DFT results

lanthanum nickel oxide LaNiO3 [Imma], +2.25% shear strain between [010] and [001]
functional: hybrid DFT (HSE06)
mean density of states in a window of roughly ±0.2 eV centred on EF: 0.176 states/eV per atom
strain energy: 1.667 meV per atom
tangential stress: 2.150 GPa

LaNb2Ru3 [P4/mmm], +2.4% biaxial strain in the (100) plane
functional: hybrid DFT (HSE06)
mean density of states in a window of roughly ±0.2 eV centred on EF: 0.534 states/eV per atom
strain energy: 22.77 meV per atom
average in-plane normal stress (+ tensile, − compressive): 8.168 GPa

TiCuIn intermetallic [P63/mmc]
functional: WC
mean density of states in a window of roughly ±0.2 eV centred on EF: 0.941 states/eV per atom

barium calcium niobium oxide Ba2CaNbO6 [C2/m], -4.5% uniaxial strain along [100], other dimensions held
functional: DFT (r2SCAN)
mean density of states in a window of roughly ±0.2 eV centred on EF: 0.938 states/eV per atom
strain energy: 20.26 meV per atom
tension-positive uniaxial stress: -9.832 GPa